Simulation summary

Task: estimate the r²SCAN result for Sc₂InN [R3̄m, No. 166].
Answer: spectral reflectance R(λ) at 450 nm 43 %, spectral reflectance R(λ) at 550 nm 46 %, spectral reflectance R(λ) at 633 nm 48 % and spectral reflectance R(λ) at 650 nm 49 %

Task: estimate the r2SCAN+rVV10 result for NiAuBi3 [P21/m].
Answer: spectral reflectance R(λ) at 450 nm 60 %, spectral reflectance R(λ) at 550 nm 62 %, spectral reflectance R(λ) at 633 nm 63 % and spectral reflectance R(λ) at 650 nm 63 %

Task: estimate the r²SCAN result for Zr₂ZnGa₂ [Fdd2, No. 43].
Answer: spectral reflectance R(λ) at 450 nm 45 %, spectral reflectance R(λ) at 550 nm 47 %, spectral reflectance R(λ) at 633 nm 49 % and spectral reflectance R(λ) at 650 nm 50 %

Q: What does r²SCAN give for Y₂RuSnSi [C2/m, No. 12]?
A: The spectral reflectance R(λ) at 450 nm is 46 %, the spectral reflectance R(λ) at 550 nm is 44 %, the spectral reflectance R(λ) at 633 nm is 44 % and the spectral reflectance R(λ) at 650 nm is 43 %.

Q: What does r²SCAN give for Cs₂RbCdF₆ [Fm3̄m, No. 225]?
A: The spectral reflectance R(λ) at 450 nm is 0.0 %, the spectral reflectance R(λ) at 550 nm is 16 %, the spectral reflectance R(λ) at 633 nm is 8 % and the spectral reflectance R(λ) at 650 nm is 6 %.

Q: What does r2SCAN+rVV10 give for Cs2Bi3 [Fmmm]?
A: The spectral reflectance R(λ) at 450 nm is 32 %, the spectral reflectance R(λ) at 550 nm is 32 %, the spectral reflectance R(λ) at 633 nm is 32 % and the spectral reflectance R(λ) at 650 nm is 35 %.

Task: estimate the r²SCAN result for Be₄B [P4/nmm, No. 129].
Answer: spectral reflectance R(λ) at 450 nm 36 %, spectral reflectance R(λ) at 550 nm 37 %, spectral reflectance R(λ) at 633 nm 53 % and spectral reflectance R(λ) at 650 nm 55 %

Task: estimate the r²SCAN result for Sr2Au4Ga3Bi [P-4m2].
Answer: spectral reflectance R(λ) at 450 nm 52 %, spectral reflectance R(λ) at 550 nm 61 %, spectral reflectance R(λ) at 633 nm 62 % and spectral reflectance R(λ) at 650 nm 63 %

Task: estimate the r²SCAN result for Ti₂GeC [R3̄m, No. 166].
Answer: spectral reflectance R(λ) at 450 nm 52 %, spectral reflectance R(λ) at 550 nm 50 %, spectral reflectance R(λ) at 633 nm 48 % and spectral reflectance R(λ) at 650 nm 48 %

Task: estimate the r2SCAN+U result for BaLaMn₂O₅ [P4/mmm, No. 123].
Answer: spectral reflectance R(λ) at 450 nm 15 %, spectral reflectance R(λ) at 550 nm 11 %, spectral reflectance R(λ) at 633 nm 9 % and spectral reflectance R(λ) at 650 nm 8 %

Q: What does r²SCAN give for Pr₂Pd₂Pb [P4/mbm, No. 127]?
A: The spectral reflectance R(λ) at 450 nm is 54 %, the spectral reflectance R(λ) at 550 nm is 45 %, the spectral reflectance R(λ) at 633 nm is 48 % and the spectral reflectance R(λ) at 650 nm is 48 %.

Task: estimate the r²SCAN result for Ti₂NbMn [P4/mmm, No. 123].
Answer: spectral reflectance R(λ) at 450 nm 60 %, spectral reflectance R(λ) at 550 nm 56 %, spectral reflectance R(λ) at 633 nm 57 % and spectral reflectance R(λ) at 650 nm 57 %

Q: What does r²SCAN give for La₃Au₂Ga₄ [C2/m, No. 12]?
A: The spectral reflectance R(λ) at 450 nm is 52 %, the spectral reflectance R(λ) at 550 nm is 55 %, the spectral reflectance R(λ) at 633 nm is 59 % and the spectral reflectance R(λ) at 650 nm is 59 %.

Q: What does r²SCAN give for Sr3Cu9Ga2 [Immm]?
A: The spectral reflectance R(λ) at 450 nm is 52 %, the spectral reflectance R(λ) at 550 nm is 58 %, the spectral reflectance R(λ) at 633 nm is 65 % and the spectral reflectance R(λ) at 650 nm is 66 %.

Q: What does r²SCAN give for Y₆RhZn₅ [Cmmm, No. 65]?
A: The spectral reflectance R(λ) at 450 nm is 45 %, the spectral reflectance R(λ) at 550 nm is 45 %, the spectral reflectance R(λ) at 633 nm is 47 % and the spectral reflectance R(λ) at 650 nm is 47 %.

Task: estimate the r²SCAN result for Pd₅AlSb [P4/mmm, No. 123].
Answer: spectral reflectance R(λ) at 450 nm 60 %, spectral reflectance R(λ) at 550 nm 68 %, spectral reflectance R(λ) at 633 nm 70 % and spectral reflectance R(λ) at 650 nm 70 %